First-principles data

## Mg6 cluster on Rh(111), lowest flat-lying form
DFT-PBEsol results
shortest Mg-Mg distance within the cluster: 3.03 Å
shortest distance to a surface Rh atom: 2.48 Å
net Bader charge on the cluster: 6.21 e
net Hirshfeld spin moment on the cluster: 0.0 μB
adhesion energy against the free cluster frozen in this shape (positive if bound): 13.74 eV

## Mg_3 on bare β-Mo2N-type tetragonal W2N(001), lowest flat-lying form
DFT-PBEsol results
remark: the surface is metastable, as it has a lower form
shortest Mg-Mg distance within the cluster: 3.11 Å
shortest distance to a surface N atom: 2.13 Å
net Bader charge on the cluster: 3.23 e
net Hirshfeld spin moment on the cluster: 0.0 μB
adhesion energy against the free cluster frozen in this shape (positive if bound): 6.33 eV

## Mg_4 on β-Si3N4(10-10) (4.5 NH2 nm⁻² and 4.5 NH nm⁻²), lowest heaped or upright form
r2SCAN+rVV10 results
shortest Mg-Mg distance within the cluster: 2.93 Å
shortest distance to a surface N atom: 2.16 Å
net Bader charge on the cluster: 0.29 e
net Hirshfeld spin moment on the cluster: 0.0 μB
adhesion energy against the free cluster frozen in this shape (positive if bound): 1.83 eV

## Mg 4-atom cluster supported on TiN(111) with a complete O layer occupying the next layer of N sites, lowest heaped or upright form
r2SCAN+rVV10 results
remark: an idealized termination
shortest Mg-Mg distance within the cluster: 2.90 Å
shortest distance to a surface O atom: 2.01 Å
net Bader charge on the cluster: 3.73 e
net Hirshfeld spin moment on the cluster: 0.0 μB
adhesion energy against the free cluster frozen in this shape (positive if bound): 7.61 eV